First-principles data

Task: estimate the ωB97M(2)//PBE0-D3(BJ) result for the gas-phase reaction TiCl3(NEtMe) → TiCl3(NHMe) + C2H4 (remark: not checked against measurements).
Answer: enthalpy change of the reaction at 298 K 98.3 kJ mol⁻¹

Q: What does PW6B95-D3(BJ)//ωB97X-D3(BJ) give for the gas-phase reaction SiCl3(CH2CH2CH3) + Si(OCH3)(OSiH3)3 → Si(OSiH3)3(OSiCl2(CH2CH2CH3)) + CH3Cl (second reactant: a molecular model of a methoxy group; surface modeled: silica) (remark: not checked against measurements)?
A: The ΔH of reaction at 298 K is -72.4 kJ mol⁻¹.

Task: estimate the CCSD(T)//ωB97X-D3(BJ) result for the gas-phase protolysis Al(CH3CH(CH3)O)(CH3)2 + N2H4 → Al(NH2NH)(CH3)2 + CH3CH(CH3)OH.
Answer: ΔH of reaction at 298 K 43.4 kJ mol⁻¹

Q: What does ωB97M-V//ωB97X-D3(BJ) give for the gas-phase silylation SiH(N(CH3)2)3 + SiH4 → CH3N(CH3)Si(N(CH3)2)(SiH3)N(CH3)CH3 + H2 (remark: not checked against measurements)?
A: The ΔH of reaction at 298 K is 24.9 kJ mol⁻¹, the reaction Gibbs energy Δ$_{r}$G at 100 °C and 1 bar is 29.9 kJ mol⁻¹, the reaction Gibbs energy Δ$_{r}$G at 200 °C and 1 bar is 30.9 kJ mol⁻¹, the reaction Gibbs energy Δ$_{r}$G at 300 °C and 1 bar is 31.6 kJ mol⁻¹ and the reaction Gibbs energy Δ$_{r}$G at 400 °C and 1 bar is 32.0 kJ mol⁻¹.

Task: estimate the r²SCAN-D4//PBE0-D3(BJ) result for the gas-phase reaction Pt(MeCp)(CH3)3 → Pt(MeCp)(CH3)2 + CH3 (remark: not checked against measurements).
Answer: molar reaction enthalpy at 298 K 201.3 kJ mol⁻¹

Task: estimate the PBE0-D3(BJ) result for the gas-phase reaction Ru(acac)2(CO)2 + NH3 → Ru(NH2)(acac)(CO)2 + Hacac (acac: acetylacetonato) (remark: not checked against measurements).
Answer: enthalpy change of the reaction at 298 K 123.9 kJ mol⁻¹ and ΔS(298 K, 1 bar) for the reaction 64 J/(mol K)

Q: What does CCSD(T)//PBE0-D3(BJ) give for the gas-phase reaction Al(CH3CH(CH2)CH3)2(MeCp) → Al(MeCp) + CH3CH(CH3)CH2CH2CH(CH3)CH3 (remark: not checked against measurements)?
A: The molar reaction enthalpy at 298 K is 28.9 kJ mol⁻¹.

Q: What does CCSD(T)//ωB97X-D3(BJ) (ωB97X-V for some structures) give for the gas-phase reaction MoOF4 + cyclo[NHSiH2NHSiH2] → Mo(cyclo[NSiH2NHSiH2])(OH)F4 (second reactant: a molecular model of a silazane ring of two Si; surface modeled: silicon nitride) (remark: not checked against measurements; a structure keeps a stray imaginary mode)?
A: The ΔH of reaction at 298 K is 39.3 kJ mol⁻¹.

Task: estimate the PBE0-D3(BJ)//ωB97X-D3(BJ) result for the protolytic elimination of HCl from AlCl₃ + HCOOH to form Al(HCOO)Cl₂ in the gas phase.
Answer: ΔH of reaction at 298 K -49.8 kJ mol⁻¹

Task: estimate the CCSD(T)//PBE0-D3(BJ) result for the gas-phase reaction Ir(MeCp)(cod) + H2 → IrH(cod) + MeCpH (cod: 1,5-cyclooctadiene) (remark: not checked against measurements).
Answer: enthalpy change of the reaction at 298 K 243.9 kJ mol⁻¹

Task: estimate the r²SCAN-D4//ωB97X-D3(BJ) result for the gas-phase oxidative addition TaHCp2 + H2 → TaH3Cp2 (remark: the same calculation in ωB97M-V missed its lab check on transition metals' reaction enthalpies; strong spin-orbit coupling is left out).
Answer: ΔH of reaction at 298 K -115.0 kJ mol⁻¹

Task: estimate the ωB97M-V//PBE0-D3(BJ) result for the gas-phase reaction ZnMe2 + HF → ZnMeF + CH4 (remark: not checked against measurements).
Answer: enthalpy change of the reaction at 298 K -102.4 kJ mol⁻¹, reaction free energy at 298 K and 1 bar -98 kJ mol⁻¹, reaction free energy at 500 K and 1 bar -96 kJ mol⁻¹ and reaction free energy at 700 K and 1 bar -93 kJ mol⁻¹

Task: estimate the ωB97M(2)//PBE0-D3(BJ) result for the gas-phase reaction SiH3CH2CHCH2 → SiH3CHCHCH2 + H (remark: not checked against measurements).
Answer: molar reaction enthalpy at 298 K 359.5 kJ mol⁻¹

Q: What does PBE0-D3(BJ) give for the gas-phase reaction SiMe2(OMe)2 + H2O → SiMe2(OH)(OMe) + MeOH (remark: not checked against measurements)?
A: The enthalpy change of the reaction at 298 K is 3.6 kJ mol⁻¹ and the ΔS(298 K, 1 bar) for the reaction is 19 J/(mol K).

Task: estimate the r²SCAN-D4//PBE0-D3(BJ) result for the gas-phase reaction WOI2 → WI2 + O (remark: not checked against measurements).
Answer: molar reaction enthalpy at 298 K 744.5 kJ mol⁻¹

Task: estimate the ωB97M-V//ωB97X-D3(BJ) result for the gas-phase ligand exchange GeCl4 + Al(N(CH3)2)3 → GeCl3N(CH3)2 + Al(N(CH3)2)2Cl (remark: not checked against measurements).
Answer: ΔH of reaction at 298 K -52.6 kJ mol⁻¹, reaction Gibbs energy Δ$_{r}$G at 100 °C and 1 bar -64.5 kJ mol⁻¹, reaction Gibbs energy Δ$_{r}$G at 200 °C and 1 bar -67.4 kJ mol⁻¹, reaction Gibbs energy Δ$_{r}$G at 300 °C and 1 bar -70.3 kJ mol⁻¹ and reaction Gibbs energy Δ$_{r}$G at 400 °C and 1 bar -73.1 kJ mol⁻¹

Task: estimate the PW6B95-D3(BJ)//ωB97X-D3(BJ) result for the gas-phase reaction MoCl5 + Si(OSiH3)3 → MoCl4 + SiCl(OSiH3)3 (second reactant: a molecular model of an E′ centre, which is a threefold Si with an unpaired electron; surface modeled: silica) (remark: not checked against measurements).
Answer: ΔH of reaction at 298 K -315.2 kJ mol⁻¹

Task: estimate the ωB97M(2)//PBE0-D3(BJ) result for the gas-phase reaction P(NHMe)3 → PH(NHMe)2 + HN=CH2 (remark: not checked against measurements).
Answer: enthalpy change of the reaction at 298 K 129.9 kJ mol⁻¹

Q: What does PBE0-D3(BJ) give for the gas-phase reaction Ni(Me-amd)2 → Ni(CH3NCNCH3)(Me-amd) + CH3 (Me-amd: N,N'-dimethylacetamidinate) (remark: not checked against measurements)?
A: The molar reaction enthalpy at 298 K is 330.5 kJ mol⁻¹ and the reaction entropy change, ΔS$_{r}$, at 298 K and 1 bar is 199 J/(mol K).

Task: estimate the r²SCAN-D4//PBE0-D3(BJ) result for the gas-phase reaction SiH3(NiPr2) + NH3 → SiH3(NH2) + HNiPr2 (remark: not checked against measurements).
Answer: enthalpy change of the reaction at 298 K -8.0 kJ mol⁻¹

Task: estimate the ωB97M(2)//PBE0-D3(BJ) result for the gas-phase reaction CH2CHOH → CH2CO + H2 (remark: not checked against measurements).
Answer: molar reaction enthalpy at 298 K 72.0 kJ mol⁻¹

Task: estimate the ωB97M(2)//PBE0-D3(BJ) result for the gas-phase reaction Sn(iPr)(NMe2)3 + HF → Sn(iPr)F(NMe2)2 + HNMe2 (remark: not checked against measurements).
Answer: enthalpy change of the reaction at 298 K -69.3 kJ mol⁻¹

Task: estimate the ωB97M(2)//PBE0-D3(BJ) result for the gas-phase reaction BF3 + H2O → BF2(OH) + HF.
Answer: enthalpy change of the reaction at 298 K 9.1 kJ mol⁻¹

Task: estimate the r²SCAN-D4//ωB97X-D3(BJ) result for the gas-phase addition reaction of MoO$_{2}$I$_{2}$ with H$_{2}$ giving MoH(O)(OH)I$_{2}$ (remark: not checked against measurements).
Answer: ΔH of reaction at 298 K 43.9 kJ mol⁻¹

Q: What does ωB97M-V//ωB97X-D3(BJ) give for the gas-phase insertion WH2Cp2 + SiCl2 → WH(SiHCl2)Cp2 (remark: this method missed its lab check on transition metals' reaction enthalpies)?
A: The ΔH of reaction at 298 K is -205.6 kJ mol⁻¹, the reaction Gibbs energy Δ$_{r}$G at 100 °C and 1 bar is -140.3 kJ mol⁻¹, the reaction Gibbs energy Δ$_{r}$G at 200 °C and 1 bar is -122.1 kJ mol⁻¹, the reaction Gibbs energy Δ$_{r}$G at 300 °C and 1 bar is -103.9 kJ mol⁻¹ and the reaction Gibbs energy Δ$_{r}$G at 400 °C and 1 bar is -85.8 kJ mol⁻¹.

Q: What does RPBE//PBE0-D3(BJ) give for the gas-phase reaction SiH3CH3 → SiH2CH3 + H (remark: not checked against measurements)?
A: The molar reaction enthalpy at 298 K is 356.4 kJ mol⁻¹.

Q: What does optB88-vdW//PBE0-D3(BJ) give for the gas-phase reaction HCOOH → H2O + CO (remark: not checked against measurements)?
A: The molar reaction enthalpy at 298 K is 58.0 kJ mol⁻¹.

Q: What does PBE0-D3(BJ) give for the gas-phase reaction Ga(tBu)3 + NH3 → Ga(tBu)2(NH2) + isobutane (remark: not checked against measurements)?
A: The enthalpy change of the reaction at 298 K is -85.8 kJ mol⁻¹ and the ΔS(298 K, 1 bar) for the reaction is 36 J/(mol K).

Q: What does r²SCAN-D4//ωB97X-D3(BJ) give for the oxidative addition Ru(CH$_{2}$CHCH$_{2}$)$_{2}$(g) + SiH$_{2}$Cl$_{2}$(g) → RuH(CH$_{2}$CHCH$_{2}$)$_{2}$(SiHCl$_{2}$)(g) (remark: the same calculation in ωB97M-V missed its lab check on transition metals' reaction enthalpies)?
A: The ΔH of reaction at 298 K is -189.1 kJ mol⁻¹.

Task: estimate the PBE0-D3(BJ) result for the gas-phase reaction SiI3OH → SiI2O + HI (remark: not checked against measurements).
Answer: molar reaction enthalpy at 298 K 253.1 kJ mol⁻¹ and reaction entropy change, ΔS$_{r}$, at 298 K and 1 bar 140 J/(mol K)

Task: estimate the CCSD(T)//ωB97X-D3(BJ) result for the gas-phase formation of Mo(SiH$_{3}$)I$_{3}$ and HI from MoI$_{4}$ and SiH$_{4}$ by silylation (remark: not checked against measurements).
Answer: ΔH of reaction at 298 K 99.9 kJ mol⁻¹

Q: What does optB88-vdW//PBE0-D3(BJ) give for the gas-phase reaction AlCl2F → AlCl2 + F (remark: not checked against measurements)?
A: The molar reaction enthalpy at 298 K is 637.3 kJ mol⁻¹.